DFT results

When Al8 Mg1 Pd6 in R-3 is calculated with r²SCAN, the modulus of rigidity is 65.9 GPa, the Young's modulus (Y) is 169 GPa, the Poisson's ratio (μ) is 0.29, the calculated density is 6.03 g cm⁻³, the bulk modulus (K) is 132 GPa and the universal elastic anisotropy (AU) is 0.11.

When C1 Hf4 In2 N1 in P-3m1 is calculated with r²SCAN, the modulus of rigidity is 91.1 GPa, the Young's modulus (Y) is 226 GPa, the Poisson's ratio (μ) is 0.24, the calculated density is 11.7 g cm⁻³, the bulk modulus (K) is 146 GPa and the universal elastic anisotropy (AU) is 0.28.

We ran r²SCAN on Ge2 Sc1 Y1 in Amm2 and found that its modulus of rigidity is 60.2 GPa, its Young's modulus (Y) is 148 GPa, its Poisson's ratio (μ) is 0.23, its calculated density is 5.52 g cm⁻³, its bulk modulus (K) is 90.1 GPa and its universal elastic anisotropy (AU) is 0.73.

We ran r²SCAN on As1 Ge3 S2 Y6 in C2/m and found that its modulus of rigidity is 37.4 GPa, its Young's modulus (Y) is 96.4 GPa, its Poisson's ratio (μ) is 0.29, its calculated density is 5.13 g cm⁻³, its bulk modulus (K) is 75.5 GPa and its universal elastic anisotropy (AU) is 2.1.

When Ga4 Ir1 Rh2 Ru1 in R-3m is calculated with r²SCAN, the modulus of rigidity is 97.6 GPa, the Young's modulus (Y) is 256 GPa, the Poisson's ratio (μ) is 0.31, the calculated density is 11.9 g cm⁻³, the bulk modulus (K) is 226 GPa and the universal elastic anisotropy (AU) is 0.02.

We ran r²SCAN on Ni2 Pt1 Zn4 in I4/mmm and found that its modulus of rigidity is 56.7 GPa, its Young's modulus (Y) is 151 GPa, its Poisson's ratio (μ) is 0.33, its calculated density is 9.77 g cm⁻³, its bulk modulus (K) is 149 GPa and its universal elastic anisotropy (AU) is 2.7.

We ran r²SCAN on Hf5Mn4Zn in P4/mmm and found that its modulus of rigidity is 55.5 GPa, its Young's modulus (Y) is 144 GPa, its Poisson's ratio (μ) is 0.29, its calculated density is 11.4 g cm⁻³, its bulk modulus (K) is 114 GPa and its universal elastic anisotropy (AU) is 0.49.

We ran r²SCAN on Co1 Mg1 Sb1 in R-3m and found that its modulus of rigidity is 56.6 GPa, its Young's modulus (Y) is 137 GPa, its Poisson's ratio (μ) is 0.21, its calculated density is 6.30 g cm⁻³, its bulk modulus (K) is 77.8 GPa and its universal elastic anisotropy (AU) is 0.21.

When Cu1 La2 Rh1 in Amm2 is calculated with r²SCAN, the modulus of rigidity is 16.2 GPa, the Young's modulus (Y) is 45.0 GPa, the Poisson's ratio (μ) is 0.39, the calculated density is 7.62 g cm⁻³, the bulk modulus (K) is 67.3 GPa and the universal elastic anisotropy (AU) is 0.93.

When B2 Ba1 O5 Zn1 in C2 is calculated with r²SCAN, the modulus of rigidity is 24.9 GPa, the Young's modulus (Y) is 65.8 GPa, the Poisson's ratio (μ) is 0.32, the calculated density is 4.27 g cm⁻³, the bulk modulus (K) is 55.0 GPa and the universal elastic anisotropy (AU) is 2.7.

We ran r²SCAN on Al1 Au6 Y2 in P-3m1 and found that its modulus of rigidity is 17.6 GPa, its Young's modulus (Y) is 50.3 GPa, its Poisson's ratio (μ) is 0.43, its calculated density is 12.8 g cm⁻³, its bulk modulus (K) is 112 GPa and its universal elastic anisotropy (AU) is 3.3.

We ran r²SCAN on YGaIrO6 in P-31c and found that its modulus of rigidity is 69.5 GPa, its Young's modulus (Y) is 183 GPa, its Poisson's ratio (μ) is 0.31, its calculated density is 6.79 g cm⁻³, its bulk modulus (K) is 157 GPa and its universal elastic anisotropy (AU) is 0.57.

When Na4U3NpN8 in R-3m is calculated with r²SCAN, the modulus of rigidity is 50.0 GPa, the Young's modulus (Y) is 128 GPa, the Poisson's ratio (μ) is 0.28, the calculated density is 7.98 g cm⁻³, the bulk modulus (K) is 80.3 GPa and the universal elastic anisotropy (AU) is 3.4.

When In2 Mn1 Se6 Zr2 in C2/m is calculated with r²SCAN+rVV10, the modulus of rigidity is 23.7 GPa, the Young's modulus (Y) is 58.3 GPa, the Poisson's ratio (μ) is 0.23, the calculated density is 5.41 g cm⁻³, the bulk modulus (K) is 35.4 GPa and the universal elastic anisotropy (AU) is 0.58.

When Ag1 Ga1 La2 in Fm-3m is calculated with r²SCAN, the modulus of rigidity is 18.7 GPa, the Young's modulus (Y) is 50.2 GPa, the Poisson's ratio (μ) is 0.34, the calculated density is 6.86 g cm⁻³, the bulk modulus (K) is 53.8 GPa and the universal elastic anisotropy (AU) is 0.59.

We ran r²SCAN on Ta3NbGe2C2 in P3m1 and found that its modulus of rigidity is 112 GPa, its Young's modulus (Y) is 288 GPa, its Poisson's ratio (μ) is 0.28, its calculated density is 11.8 g cm⁻³, its bulk modulus (K) is 220 GPa and its universal elastic anisotropy (AU) is 1.0.